Simulation summary

1. NiIn(BO3)2 (space group P-1), (011) surface, ending in O over O and NiInB2O2, from the bulk band edges: r²SCAN+U ionization potential 7.63 eV
2. K3CaHP2O8 (001) surface (space group C2/m, No. 12), outermost layer a half layer of KH, subsurface O, from the bulk band edges: DFT (r2SCAN) ionization potential 5.51 eV
3. Nd3Au3Bi4 (110) surface (space group I-43d, No. 220), outermost layer 2 Bi, subsurface NdAu, from the bulk band edges: hybrid DFT (HSE06) (remark: 4f levels left out) ionization potential 4.88 eV
4. AsS2 (010) surface (space group P-1, No. 2), outermost layer S, subsurface S and As, from the bulk band edges: r²SCAN+rVV10 ionization potential 5.76 eV
5. Sm2SCl4 (space group C2/c), (311) surface, ending in 2 Cl over SCl, from the bulk band edges: hybrid DFT (HSE06) (remark: 4f levels left out) ionization potential 7.94 eV
6. tribarium tungstate (Ba3WO6) (space group R-3, No. 148), (01-12) surface, outermost layer Ba, subsurface BaO2, from the bulk band edges: hybrid DFT (HSE06) ionization potential 4.67 eV
7. Y2MnS4 (130) surface (space group Cmc21, No. 36), outermost layer S, subsurface Y and S, from the bulk band edges: hybrid DFT (HSE06) ionization potential 5.44 eV
8. Ba3Ga10GeO20 (010) surface (space group C2/m, No. 12), outermost layer 2 O, subsurface 2 Ga, from the bulk band edges: hybrid DFT (HSE06) ionization potential 8.25 eV
9. Ag2CdZn3Ga2S8 (011) surface (space group P1, No. 1), outermost layer AgS, subsurface CdS, from the bulk band edges: hybrid DFT (HSE06) ionization potential 6.59 eV
10. Al2SnTe (101) surface (space group I-42d, No. 122), outermost layer a half layer of Al, subsurface Te, from the bulk band edges: hybrid DFT (HSE06) ionization potential 5.23 eV
11. C9H10AgNO2 (space group P21), (001) surface, ending in H over H (out of CH), C (out of CH), H, C, C and CH, from the bulk band edges: r²SCAN+rVV10 ionization potential 5.27 eV
12. KLi3GeO4 (111) surface (space group P-1, No. 2), outermost layer 2 Li, subsurface Li, from the bulk band edges: DFT (r2SCAN) ionization potential 4.79 eV
13. Bi2GeO5 (110) surface (space group Cmc21, No. 36), outermost layer Bi, subsurface O and O, from the bulk band edges: DFT (r2SCAN) ionization potential 5.18 eV
14. TiSi2O6 (11-1) surface (space group C2/c, No. 15), outermost layer O, subsurface Si, from the bulk band edges: hybrid DFT (HSE06) ionization potential 9.57 eV
15. BaCu2Te2 (001) surface (space group Pnma, No. 62), outermost layer Ba, subsurface Te, from the bulk band edges: hybrid DFT (HSE06) ionization potential 3.36 eV
16. Rb2Pb(SeO4)2 (10-11) surface (space group R-3m, No. 166), outermost layer a half layer of Pb, subsurface Rb, from the bulk band edges: DFT (r2SCAN) ionization potential 5.95 eV
17. columbite-type zinc metavanadate (110) surface, outermost layer O, subsurface O and V, from the bulk band edges: hybrid DFT (HSE06) ionization potential 9.53 eV
18. BaIn2P2 (001) surface (space group P21/m, No. 11), outermost layer Ba, subsurface In, from the bulk band edges: hybrid DFT (HSE06) ionization potential 3.61 eV
19. BaSrSi (001) surface (space group Pnma, No. 62), outermost layer Ba, subsurface Si, from the bulk band edges: hybrid DFT (HSE06) ionization potential 2.05 eV
20. barium titanium oxide (BaTiO3) (space group C2221, No. 20), (110) surface, outermost layer BaO (out of Ba2Ti2O2), subsurface 2 O, BaTi2O (out of Ba2Ti2O2) and 4 O, from the bulk band edges: DFT (r2SCAN) ionization potential 4.37 eV
21. gamma-Ca2SiO4 (space group Pnma), (010) surface, ending in half a plane of Ca over O, from the bulk band edges: hybrid DFT (HSE06) ionization potential 6.33 eV
22. ordered Sc0.125Al0.875N (001) surface (space group Cm, No. 8), outermost layer Al2N, subsurface N, from the bulk band edges: DFT (r2SCAN) ionization potential 6.45 eV
23. strontium dialuminate (SrAl4O7) (space group C2/c, No. 15), (110) surface, outermost layer AlO, subsurface O, from the bulk band edges: hybrid DFT (HSE06) ionization potential 6.79 eV
24. thulium(III) nitrate (Tm(NO3)3) (space group P21/c, No. 14), (100) surface, outermost layer O, subsurface O and N, from the bulk band edges: hybrid DFT (HSE06) (remark: 4f levels left out) ionization potential 9.61 eV